DFT results

| crystal | symmetry | functional | calculated band gap [eV] |
|---|---|---|---|
| C10H18N2O8Zn | P21/c | HSE06 hybrid DFT | 4.60 |
| Hf₂CuIn | I4/mmm | r2SCAN meta-GGA | 0.00 |
| Tl₅InCl₆ | C2/m | HSE06 hybrid DFT | 2.67 |
| La₃AgSiS₇ | P6₃ | HSE06 hybrid DFT | 2.79 |